{"formula": "initially bare Ge(100), with buckled dimers (p(2×2)), then modified (added HF: 0.8 per nm²)", "case": "recoil ejection of F from the surface, kick along the outward normal to the F atom, which has 1 F-Ge bond to the surface and is outermost, 1.28 nm² cell at 0 K, one trajectory after a recoil of 5.239 eV", "xc": "r2SCAN molecular dynamics", "force pulling the F atom back toward the surface at 7.73 fs [eV/Å]": 3.07, "force pulling the F atom back toward the surface at 16.61 fs [eV/Å]": 2.28, "force pulling the F atom back toward the surface at 27.11 fs [eV/Å]": 1.52, "force pulling the F atom back toward the surface at 40.61 fs [eV/Å]": 0.63, "force pulling the F atom back toward the surface at 55.61 fs [eV/Å]": 0.34}
{"formula": "fluorinated α-Al2O3(0001), with 15.3 bridging F per nm², then modified (O replaced by 2 F: 0.7 per nm²)", "case": "recoil ejection of F from the surface, kick along the outward normal to the F atom, which has 1 F-Al bond to the surface and is outermost, 1.37 nm² cell at 0 K, one trajectory after a recoil of 8.38 eV", "xc": "r2SCAN molecular dynamics", "force pulling the F atom back toward the surface at 6.11 fs [eV/Å]": 4.82, "force pulling the F atom back toward the surface at 13.46 fs [eV/Å]": 3.89, "force pulling the F atom back toward the surface at 21.12 fs [eV/Å]": 2.59, "force pulling the F atom back toward the surface at 32.84 fs [eV/Å]": 1.43, "force pulling the F atom back toward the surface at 47.78 fs [eV/Å]": 0.81, "force pulling the F atom back toward the surface at 65.56 fs [eV/Å]": 0.43}